Task: estimate the r²SCAN+rVV10 with HSE06 band edges result for substitutional iridium on the aluminum site in ordered In0.75Al0.25As (No. 215) (ordered alloy, under the most favorable growth conditions for the defect, Δμ_Ir = -1.1 eV and Δμ_Al = -0.93 eV relative to the elemental phases) (remark: not checked against measurements).
Answer: formation energy with Fermi level at valence band top (charge +2) 2.08 eV, formation energy with Fermi level at valence band top (charge +1) 2.42 eV, formation energy with Fermi level at valence band top (charge 0) 3.10 eV, formation energy with Fermi level at valence band top (charge -1) 4.05 eV and formation energy with Fermi level in mid gap 2.94 eV